scalar-relativistic ωB97M-V run on free pair of neutral cobalt and tellurium atoms, lowest electronic state found, relative to the separate atoms (remark: not checked against measurements) finished: two-body interaction energy at 1.3 Å separation = 40.67 eV, two-body interaction energy at 1.4 Å separation = 25.79 eV, two-body interaction energy at 1.5 Å separation = 15.52 eV, two-body interaction energy at 1.6 Å separation = 8.825 eV, two-body interaction energy at 1.8 Å separation = 1.644 eV, two-body interaction energy at 2 Å separation = -1.186 eV
r²SCAN+rVV10 run on unsupported 6-cation-layer (001) slab cleaved from ferroelectric o-Hf0.5Zr0.5O2 (Pca21), polar axis c, Hf and Zr in alternate planes, with 2 H2O taken up on each face per 26 Å² cell, faces named by its polarization as cut (remark: not checked against measurements; the film left that phase as it relaxed, and what it became depends on the search) finished: ECoN in cation layer 1 (numbered from the positive face of the polarization) = 6.7, ECoN in cation layer 2 (numbered from the positive face of the polarization) = 6.7, ECoN in cation layer 3 (numbered from the positive face of the polarization) = 6.8, ECoN in cation layer 4 (numbered from the positive face of the polarization) = 6.8, ECoN in cation layer 5 (numbered from the positive face of the polarization) = 6.7, ECoN in cation layer 6 (numbered from the positive face of the polarization) = 6.7
r²SCAN+rVV10 run on substitutional Ti_Hf defect at the (100) 180° domain wall of Pca2_1 Hf0.5Zr0.5O2, with the tetragonal pattern reversed and the polar layers in register, cations ordered in planes that alternate along c, charge 0, defect at (0, 0, 0) of the non-polar parent's cell, one defect per 51 Å² of wall (remark: not checked against measurements; the wall slides freely from some places; the wall is held partway through a step, so it depends on the defects' spacing) finished: binding energy of the defect to the domain wall, positive for attraction = 0.118 eV
HSE run on O vacancy holding two H in amorphous In-Zn oxide (In:Zn = 1:1), mean over sites (remark: a learned potential made the glass; not checked against measurements) finished: lowest saddle-point energy relative to the initial site for one H hop between metals, q = 0 = 0.66 eV
B3LYP-D4/C-PCM with 12 explicit outer waters run on [Ti(OH)3(H2O)3] species in an aqueous medium, octahedral, doublet finished: mean Ti–O(hydroxo) distance = 1.976 Å, average Ti–OH₂ bond length = 2.267 Å, mean number of solute–H···OH₂ hydrogen bonds to the outer waters = 7.7, average number of hydrogen bonds accepted from outer-sphere water molecules = 6.3
CCSD(T)//ωB97X-D3(BJ) run on dissociative electron attachment to gas-phase RuH(CO)2 yielding Ru(CO)2⁻ + H (remark: not checked against measurements) finished: thermochemical reaction threshold ΔE(0 K) = 1.22 eV
r²SCAN run on monoclinic hafnium oxide (space group P2_1/c, no. 14), substitutional silicon impurity at the hafnium site paired with a substitutional aluminum impurity at the hafnium site (SiHf–AlHf), charge -1, atom: O with 1 Si at 1.66 Å, 1 Al at 1.99 Å and 1 Hf at 2.15 Å, 1.7 Å from the defect finished: ground-state Bader charge of O = -1.55 e, defect-induced change in the Bader charge on oxygen = -0.26 e
rev-vdW-DF2 run on SiCl3CH2CHCH2 on the Si-terminated PtSi(011) surface (axes b < a < c) (remark: this method missed its lab check) finished: adsorption energy E_ads (negative = bound) = -1.79 eV, ΔEf [CH4(g)/SiH4(g)/HCl(g)/H2(g) reference] = -1.36 eV